compound	case	theory	spontaneous polarization (half the charge switched along c) [μC/cm²]
wurtzite-structure AlN containing 12.5 at.% gallium and 12.5 at.% yttrium relative to total cations	stress-free, one quasi-random Al36Ga6Y6N48 cell, uniform polarization reversal through the layered hexagonal structure	DFT-PBEsol	124.1